Simulation summary

* CdHgTe₂ (space group P3m1): DFT-HSE06 calculated lowest direct band-gap energy E_dir 0.398 eV